Simulation summary

Crystal  Symmetry  System  Method  Remark  Result
bare Si(001)-2×1  -  reaction GeH3SiH3(g) → GeH2SiH3* + H* (dissociative adsorption) at facing atoms of two dimer rows (bare Si and bare Si), A_cell = 2.36 nm²  r2SCAN+rVV10  not checked against measurements  adsorption energy E_ads of the reactant (negative = exothermic) -0.74 eV
inward diffusion of O at the Si/Ti-terminated C54-TiSi2(131) surface  -  axes a < b < c, 1.4 O atoms/nm², from its most stable site on the surface to that up to 2.15 Å deep  BEEF-vdW + harmonic transition-state theory on rescaled rev-vdW-DF2 geometries and vibrations  not checked against measurements  lg(k/s⁻¹) at 200 °C -11.6; lg(k/s⁻¹) at 300 °C -7.3; lg(k/s⁻¹) at 400 °C -4.3
HfO2 in the centrosymmetric orthorhombic Pbcn structure with scandium substituting for 3.12% of the cations and hydrogen for 1.56% of the anions  -  stress-free, Hf31ScO63H SQS supercell, one configuration  r2SCAN meta-GGA  not checked against measurements  pseudocubic lattice parameter, shortest axis 4.905 angstrom; middle pseudocubic lattice parameter 5.221 angstrom; pseudocubic long-axis length 5.735 angstrom
transfer of an H atom from adsorbed Mo((CH3)3CN)2(N(CH3)2)2 to the Mo(321) surface, giving Mo(CH3C(CH2)(CH3)N)((CH3)3CN)(N(CH3)2)2* + H*, with 16.2 B atoms per nm² already adsorbed  -  slab cell with a surface area of 1.67 nm²  harmonic transition-state theory on rev-vdW-DF2  this method missed its lab check on clean surfaces' barriers; an adsorbed state may be short-lived; the barrier may be far too high, as the path may not begin at the reactant's lowest pose; may be too fast, as any rise to the separated fragments isn't counted  decadic logarithm of the forward rate coefficient in s⁻¹ at 200 °C 1.0; decadic logarithm of the forward rate coefficient in s⁻¹ at 300 °C 3.1; decadic logarithm of the forward rate coefficient in s⁻¹ at 400 °C 4.6
amorphous ternary oxide containing gallium and zinc in a mole ratio of 1 to 1  -  O atom (bonded to 2 Ga and 1 Zn; 3.83 Å from the defect) at interstitial H (charge -1; as a hydroxyl; nearest metals Zn at 2.4 Å, Ga at 2.5 Å, Ga at 2.6 Å, Zn at 2.6 Å and Ga at 2.9 Å)  LAK on r2SCAN geometries  such values missed their lab check; a learned potential made the glass; metals trap two of the electrons  ¹⁷O quadrupole coupling constant (C_Q) 5.38 MHz
isolated Zn adatom on clean m-HfO2(-111)  -  -  transition-state theory on rev-vdW-DF2 with r2SCAN+rVV10's prefactor  the same calculation in r2SCAN+rVV10 missed its lab check on barriers; the search for paths was incomplete; only a scale, as the barrier is under 3 kT  hopping rate per path in the second easiest direction at 250 °C 1.3e+12 s⁻¹; hopping rate per path in the second easiest direction at 400 °C 2.5e+12 s⁻¹
otherwise H-covered Ge(001)-2×1  -  band of the rock of GeH3 bonded to Ge (4 modes per cell) at the reacting site after the step Ge2H6(g) → GeH3* + GeH3* (at the two atoms of one dimer (bare Ge and bare Ge)), 2.6 nm² cell  DFT (PBEsol)  not checked against measurements; the product may have lower forms  per-cell infrared absorption intensity for light polarized normal to the surface 0.4 km/mol
conversion of SiF3(SiH(SiH3)2) and H2O into SiF3(OH) and SiH2(SiH3)2 in water  -  1 M undissociated species in pure water, implicit solvent only  r2SCAN-D4/SMD//B3LYP-D4  checked against only a few measurements  ΔrG(25 °C) -109.8 kJ/mol
α-cristobalite SiO2(101) with 4.9 single silanols per nm²  -  band of the Si-O stretch of OH bonded to Hf and Si (mixed with the bend of OH bonded to Si; motion of the slab's own bonds; 2 modes per cell) at the reacting site after the step O-HfCl3* + H2 → O-HfHCl2* + HCl (earlier: HfCl4 binds at O-H and loses Cl as HCl), 1.6 nm² cell  r2SCAN+rVV10  such values missed their lab check in r2SCAN+rVV10; the product may have lower forms; less sure, as it couples to atoms that were held  lowest harmonic frequency in the band 849 cm⁻¹; max. harmonic freq. in the band 868 cm⁻¹; harmonic vibrational frequency for an electric field normal to the surface 864 cm⁻¹; infrared absorption wavenumber (harmonic approx., in-plane field) 850 cm⁻¹
α-In2Se3-type monolayer Ga2S2Se (S-Ga-S-Ga-Se, bottom to top)  -  opposite-polarity state, independently optimized lattice, zero at the polar form with the fourfold cation beneath  DFT (PBEsol)  not checked against measurements  total energy referenced to the polar state 30.16 meV per 5-atom cell
amorphous 1:3:6 indium-gallium-zinc oxide  -  O atom (neighbours Zn at 2.06 Å (which has 4 O), Zn at 2.08 Å (5 O), In at 2.11 Å (5 O), In at 2.14 Å (4 O); 2.78 Å from the defect) at an O vacancy holding one H (charge 0; as H on metal; the missing O was bonded to 3 In and 1 Zn; nearest metals Zn at 2.3 Å, In at 2.3 Å, In at 2.3 Å, In at 2.6 Å and In at 3.0 Å)  r2SCAN meta-GGA  not checked against measurements; a learned potential made the glass; it may ionize in a larger cell; this form is never the stable one in HSE06  ¹⁷O isotropic hyperfine coupling constant -58.5 MHz; principal ¹⁷O HFCC (smallest in magnitude) -50.4 MHz; intermediate-magnitude principal value of the ¹⁷O hyperfine tensor -50.5 MHz; ¹⁷O hyperfine coupling Azz (largest-magnitude principal value) -74.6 MHz
bixbyite O3Y2  -  substitutional Al on the Y site complexed with an O vacancy defect, defect charge +2, C1 point symmetry  HSE06 at r2SCAN's lattice  the structure may be metastable in r2SCAN  ⟨d(Al–O)⟩ over 4 O neighbors of the defect Al 1.831 angstrom
subsurface interstitial H under the Mo/Si-terminated tetragonal MoSi2(110) surface  -  areal hydrogen concentration 1.9 nm⁻², lowest-energy configuration with the atom in the first 2.15 Å below the surface  rev-vdW-DF2  -  perpendicular height of hydrogen measured from the outermost atoms of the clean surface -0.70 angstrom; minimum H–Si interatomic distance 1.72 angstrom; minimum H–Mo interatomic distance 1.75 angstrom; Bader charge of the hydrogen atom -0.60 e
clean Re(0001)  -  ordered monolayer of the phosphonic acid C4H11O3P (R-PO(OH)2 → RPO3H* + ½ H2, R = butyl), packing density 5.08 molecules/nm², 1 per supercell  BEEF-vdW on rev-vdW-DF2 geometries  not checked against measurements  ΔE_rxn per molecule (vs uncoated surface + gas, negative if favourable) -1.85 eV; φ (uncoated substrate) 5.22 eV
ZrC  Fm-3m  Fe on C's site, rich limits set by the pure elements or spontaneous vacancies, ignoring other compounds  PBEsol on r2SCAN geometries  not checked against measurements  dissolution energy of Fe from bulk Fe (Zr-rich) 4.40 eV; dissolution energy of Fe from bulk Fe (C-rich) 5.37 eV
solid Tl4(OtBu)4  -  molecular crystal, space group P-43n, 8 formula units per primitive cell  rev-vdW-DF2  -  mean Tl-O bond length 2.521 angstrom; shortest H···H contact between neighboring molecules 2.17 angstrom; shortest intermolecular d(C···H) 2.97 angstrom; shortest C···C contact between neighboring molecules 3.96 angstrom; shortest intermolecular d(Tl···C) 3.93 angstrom
BN  F-43m  O on N's site next to a vacancy of B, charge +1, spin 3/2, about C3v symmetry, nucleus: N with 4 B at 1.56 to 1.57 Å, 2.41 Å from the atom with the most spin, mean of 6 alike  DD-PBE0 on HSE06 geometries  a state with opposed spins is lower; not HSE06's ground state  a_iso(¹⁴N) 2.60 MHz; dipolar hyperfine coupling T of ¹⁴N (A∥ = A_iso + 2T) 1.13 MHz; e²Qq/h (¹⁴N) 0.42 MHz; N↑ − N↓ in the atom's Voronoi cell 0.052 electrons
bare (010) face of beta-Ga2O3  -  surface Ga atom (bonded to 3 O, and to As of the adsorbate; level with the adsorbate-free surface's top heavy atom; one of 2 alike) beside reacted AsH3 (split into AsH2 (on Ga) and H (on O)), coverage 0.73 × 10¹⁴ cm⁻²  PBEsol ΔSCF on r2SCAN+rVV10 geometries  its lab check passed, but had no case like this; the surface is metastable, as it has a lower form; other products may be lower  Ga 2p3/2 binding energy shift relative to the substrate peak -0.18 eV
reaction Pt(acac)2(g) + 3/4 (CH3)3CNH2(g) → Pt(s) + 7/4 Hacac(g) + 3/4 CH3C(CH2)NH2(g) + 3/4 C2H4(g) + 1/2 CO(g)  -  Hacac: acetylacetone (enol), acac: acetylacetonate  ωB97M(2) with measured sublimation enthalpies  the same calculation in ωB97M-V missed its lab check  reaction enthalpy ΔH at T = 298 K 0.41 eV
reactant complex of the gas-phase oxidative addition Rh(Me-amd)(CO)2 + HBr → RhH(Me-amd)Br(CO)2  -  singlet; Me-amd: N,N'-dimethylacetamidinate  PBE0-D3(BJ)//ωB97X-D3(BJ)  not checked against measurements  298 K enthalpy referenced to the isolated reactants -39.5 kJ/mol
Co  Fm-3m  interstitial C paired with Cu substituting for Co, supercell with 108 lattice sites  RPBE on rescaled r2SCAN geometries  not checked against measurements  maximum binding energy among the configurations examined (attraction positive) 0.048 eV
YF3 surface with (010) orientation  -  reaction Y(Me2amd)3* → Y vacancy + Y(Me2amd)3(g) (Me2amd = N,N'-dimethylacetamidinate) at a top Y atom (originally bonded to 8 F), 1.66 nm² slab cell  HSE06-D3(BJ)//r2SCAN+rVV10  not checked against measurements; a state may be metastable  ΔE_des of the etch product 3.23 eV
amorphous Ga-Zn oxide (Ga:Zn = 2:1)  -  Ga atom (bonded to 4 O at 1.83 to 1.91 Å), defect-free, quenched sample 4  r2SCAN meta-GGA  such values missed their lab check; a learned potential made the glass  ⁷¹Ga quadrupolar coupling constant C_Q 18.1 MHz; EFG asymmetry parameter η 0.30
Rh substituting for one Ru atom at a depth of 4.4 Å in Ru(10-11)  -  -  r2SCAN+rVV10 on rescaled rev-vdW-DF2 geometries  the same calculation in rev-vdW-DF2 missed its lab check on pure metals  Rh-for-Ru substitution energy vs. solid rhodium and ruthenium -0.02 eV